formula & space group & system & method & remark & result \\
\hline
α-GaN & - & Sn-vacancy pair (Sn$_{Ga}$–V$_{N}$), ground-state configuration in each charge state & HSE06 hybrid DFT & not checked against measurements & Fermi level above E$_{V}$ at which the stable charge state changes between +1 and 0, for a hydrostatic volume change of -1.5% 2.581 eV; Fermi level above E$_{V}$ at which the stable charge state changes between +1 and 0, for a hydrostatic volume change of +1.5% 2.605 eV; (+1/0) charge transition level above the VBM at +2% biaxial strain in the (001) plane 2.542 eV; (+1/0) charge transition level above the VBM at -1% strain under uniaxial stress along [100], most favorable defect orientation 2.509 eV; (+1/0) charge transition level above the VBM at +1% strain under uniaxial stress along [100], most favorable defect orientation 2.580 eV \\
monoclinic HfO$_{2}$ & #14 & N-Nb pair (N$_{O}$–Nb$_{Hf}$), ground-state configuration in each charge state & HSE06 hybrid DFT & the pair may not be bound; the supercell may bias an open shell's anisotropy; its two charges lie on unlike sites or axes; not checked against measurements & Fermi level above E$_{V}$ at which the stable charge state changes between -1 and -2, for a hydrostatic volume change of -1.5% 4.996 eV; Fermi level above E$_{V}$ at which the stable charge state changes between -1 and -2, for a hydrostatic volume change of +1.5% 4.810 eV; (-1/-2) charge transition level above the VBM at -2% biaxial strain in the (001) plane 5.065 eV; (-1/-2) charge transition level above the VBM at +2% biaxial strain in the (001) plane 4.740 eV; ε(-1/-2) − E$_{VBM}$ under [100] uniaxial stress at -1% strain 4.955 eV; ε(-1/-2) − E$_{VBM}$ under [100] uniaxial stress at +1% strain 4.830 eV \\
monoclinic Ga$_{2}$O$_{3}$ & - & Ca-Sn pair (Ca$_{Ga}$–Sn$_{Ga}$), ground-state configuration in each charge state & HSE06 hybrid DFT & the supercell may bias an open shell's anisotropy; not checked against measurements & Fermi level above E$_{V}$ at which the stable charge state changes between +1 and 0, for a hydrostatic volume change of -1.5% 0.485 eV; Fermi level above E$_{V}$ at which the stable charge state changes between +1 and 0, for a hydrostatic volume change of +1.5% 0.496 eV; (+1/0) charge transition level above the VBM at +2% biaxial strain in the (001) plane 0.392 eV; ε(+1/0) − E$_{VBM}$ under [100] uniaxial stress at -1% strain 0.481 eV; ε(+1/0) − E$_{VBM}$ under [100] uniaxial stress at +1% strain 0.476 eV \\
sinoite (Si$_{2}$N$_{2}$O) & - & Al-Al pair (Al$_{Si}$–Al$_{Si}$), ground-state configuration in each charge state & HSE06 hybrid DFT & the supercell may bias an open shell's anisotropy; not checked against measurements & Fermi level above E$_{V}$ at which the stable charge state changes between +1 and 0, for a hydrostatic volume change of -1.5% 0.025 eV; (+1/0) charge transition level above the VBM at -2% biaxial strain in the (001) plane 0.125 eV; ε(+1/0) − E$_{VBM}$ under [100] uniaxial stress at -1% strain 0.023 eV \\
cubic Sc2O3 & Ia-3 & Mg on Sc's site next to interstitial H, in its lowest form at each charge & HSE06 hybrid DFT & the pair may not be bound; its two charges lie on unlike sites or axes; not checked against measurements & Fermi level above E$_{V}$ at which the stable charge state changes between 0 and -2, for a hydrostatic volume change of -1.5% 4.203 eV; Fermi level above E$_{V}$ at which the stable charge state changes between 0 and -2, for a hydrostatic volume change of +1.5% 4.146 eV; ε(0/-2) − E$_{VBM}$ at -2% (001) biaxial strain, lowest-energy orientation 4.199 eV; ε(0/-2) − E$_{VBM}$ at +2% (001) biaxial strain, lowest-energy orientation 4.066 eV; (0/-2) charge transition level above the VBM at -1% strain under uniaxial stress along [110], most favorable defect orientation 4.176 eV; (0/-2) charge transition level above the VBM at +1% strain under uniaxial stress along [110], most favorable defect orientation 4.150 eV \\
diamond cubic Si & - & Sb-Te pair (Sb$_{Si}$–Te$_{Si}$), ground-state configuration in each charge state & HSE06 hybrid DFT & the pair may not be bound & Fermi level above E$_{V}$ at which the stable charge state changes between +2 and +1, for a hydrostatic volume change of -1.5% 0.221 eV; Fermi level above E$_{V}$ at which the stable charge state changes between +2 and +1, for a hydrostatic volume change of +1.5% 0.253 eV; ε(+2/+1) − E$_{VBM}$ at -2% (001) biaxial strain, lowest-energy orientation 0.114 eV; ε(+2/+1) − E$_{VBM}$ at +2% (001) biaxial strain, lowest-energy orientation 0.097 eV; (+2/+1) charge transition level above the VBM at -1% strain under uniaxial stress along [110], most favorable defect orientation 0.150 eV; (+2/+1) charge transition level above the VBM at +1% strain under uniaxial stress along [110], most favorable defect orientation 0.200 eV \\
rutile SnO$_{2}$ & - & substitutional Ca on the Sn site, ground-state configuration in each charge state & HSE06 hybrid DFT & the supercell may bias an open shell's anisotropy; not checked against measurements & Fermi level above E$_{V}$ at which the stable charge state changes between -1 and -2, for a hydrostatic volume change of -1.5% 1.147 eV; Fermi level above E$_{V}$ at which the stable charge state changes between -1 and -2, for a hydrostatic volume change of +1.5% 1.147 eV; (-1/-2) charge transition level above the VBM at -2% biaxial strain in the (001) plane 1.140 eV; (-1/-2) charge transition level above the VBM at +2% biaxial strain in the (001) plane 1.167 eV; ε(-1/-2) − E$_{VBM}$ under [100] uniaxial stress at -1% strain 1.150 eV; ε(-1/-2) − E$_{VBM}$ under [100] uniaxial stress at +1% strain 1.149 eV \\
hafnon (HfSiO$_{4}$) & - & N-Ti pair (N$_{O}$–Ti$_{Hf}$), ground-state configuration in each charge state & HSE06 hybrid DFT & the supercell may bias an open shell's anisotropy; its two charges lie on unlike sites or axes; not checked against measurements & Fermi level above E$_{V}$ at which the stable charge state changes between +1 and 0, for a hydrostatic volume change of -1.5% 1.837 eV; Fermi level above E$_{V}$ at which the stable charge state changes between +1 and 0, for a hydrostatic volume change of +1.5% 1.905 eV; (+1/0) charge transition level above the VBM at -2% biaxial strain in the (001) plane 1.877 eV; (+1/0) charge transition level above the VBM at +2% biaxial strain in the (001) plane 1.921 eV; (+1/0) charge transition level above the VBM at -1% strain under uniaxial stress along [100], most favorable defect orientation 1.863 eV; (+1/0) charge transition level above the VBM at +1% strain under uniaxial stress along [100], most favorable defect orientation 1.867 eV \\